Calculated properties

We ran MACE-MPA-0 (machine-learned potential) on Zn2Cu4SiGeS8 (Amm2) and found that its v_t (polycrystal) is 2.786 km s⁻¹ and its Debye temperature from elastic constants is 349.2 K.
When a (001) slab of AlAu (P4/nmm) (10.5 Å film) is calculated with vdW-DF-cx (remark: doubtful), the work function is 4.02 eV.
When GaInCo4Y4 (C2) is calculated with DFT (r2SCAN), the crystallographic density D_x is 6.703 g cm⁻³, the average nearest-neighbor distance is 2.563 Å, the lattice constant a is 9.489 Å, the lattice parameter b is 5.426 Å, the cell parameter along the c axis is 7.719 Å and the conventional-cell β is 104.7 °.
We ran rev-vdW-DF2 on VTiZrHfTe8 (Cm) and found that its density of states N(E) averaged over approximately E_F ± 0.4 eV is 0.509 states/eV per atom, its DOS spin polarization near E_F is 32.25 %, its largest on-site spin moment is 1.407 Bohr magnetons and its formation energy referenced to the C2/m phases of Zr2TiVTe8 and Hf2TiVTe8 is 0.166 meV per atom.